{"compound": "4H-SiC", "system": "complex of an oxygen substitutional on carbon and a vacant carbon site, 4H polytype, charge -1, spin 1/2, on the hexagonal site of C and the quasi-cubic site of C, about Cs symmetry, nucleus: C with 4 Si at 1.86 to 1.93 Å, 3.91 Å from the atom with the most spin", "method": "r2SCAN on HSE06 geometries", "remark": "in a test radical the isotropic part was over 25% off the all-electron value", "¹³C isotropic hyperfine parameter a_iso [MHz]": 14.5, "dipolar part of the ¹³C hyperfine interaction, (A∥ − A_iso)/2 [MHz]": -0.15}
{"compound": "C", "space_group": "Fd-3m, #227", "system": "titanium on a lattice site, charge -1, spin 1/2, about D2d symmetry, nucleus: C with 4 C at 1.53 to 1.55 Å, 4.37 Å from the atom with the most spin, mean of 8 alike", "method": "PBEsol on HSE06 geometries", "¹³C isotropic hyperfine parameter a_iso [MHz]": 5.76, "dipolar part of the ¹³C hyperfine interaction, (A∥ − A_iso)/2 [MHz]": 0.25, "site spin magnetisation (Voronoi-cell integration) [electrons]": 0.002}